Computed values

orthorhombic (Pca2_1) Hf0.5Zr0.5O2(001) ferroelectric capacitor with N-terminated HfN(111) electrodes at zero bias, 8 cation planes thick, ordered alloy, rock-salt HfN strained to fit the film, abrupt single-domain model, polarization counted from cubic fluorite, at the interface that the polarization points away from by r²SCAN+rVV10 (remark: not checked against measurements; the electrode is strained by up to 5.3%; an electrode reconstructed) -> areal density of contacts from the film's Zr to the electrode's Hf 6.3 per nm², shortest length of contacts from the film's Zr to the electrode's Hf 3.26 Å, mean length of contacts from the film's Zr to the electrode's Hf 3.87 Å